Simulation summary

Q: What does classical Monte Carlo in a field (on HSE06's couplings and r2SCAN+U's moments) give for pyrochlore Y<sub>2</sub>Mn<sub>2</sub>O<sub>7</sub> (couplings: orders-hse06, transition: Curie, tesla: 5)?
A: The peak magnitude of ΔS<sub>M</sub> for μ₀ΔH = 5 T is 10.4 J/(kg K) and the peak volumetric MCE entropy change (ΔB = 5 T) is 56 mJ/(cm³ K).